Calculated properties

Compound & Case & Method & Remark & Result \\
\hline
single C_Ir defect on a site 2.2 Å under the stepped (211) surface of Ir & carbon relaxes away from the ideal site & r2SCAN+rVV10 on rescaled rev-vdW-DF2 geometries & the same calculation in rev-vdW-DF2 missed its lab check on pure metals & ΔEf(C_Ir) vs. CH4(g) − 2 H2(g) and solid Ir 2.01 eV; ΔE_seg (this site minus the equivalent site at 4.6 Å depth) -2.45 eV \\
As substituting for one Ru atom at a depth of 2.1 Å in Al/Ru-terminated RuAl(110) & - & RPBE on rescaled rev-vdW-DF2 geometries & the same calculation in rev-vdW-DF2 missed its lab check on pure metals & substitutional impurity formation energy (μ_As set by gaseous AsH3 minus 3/2 H2, μ_Ru by bulk solid Ru) 0.48 eV; ΔE_seg (this site minus the equivalent site at 4.2 Å depth) -0.47 eV \\
substitutional zinc on an titanium site in a-TiN & averaged over sites & PBEsol on r2SCAN geometries & not checked against measurements; a learned potential made the glass & E_f of the substitutional defect relative to bulk Zn and bulk Ti 3.27 eV \\
carbon substituted for one titanium atom lying 4.2 Å beneath the aluminum-terminated (110) surface of gamma TiAl & indices with respect to the four-atom unit cell, C leaves the site during geometry optimization & r2SCAN+rVV10 on rescaled rev-vdW-DF2 geometries & the same calculation in rev-vdW-DF2 missed its lab check on pure metals; the slab may have a lower magnetic state & ΔEf(C_Ti) vs. CH4(g) − 2 H2(g) and solid Ti 2.83 eV \\